DFT results

When Ag2Ca3Sn (space group Cmcm) is calculated with r2SCAN meta-GGA, the shear modulus G is 20 GPa and the tensile modulus is 50 GPa.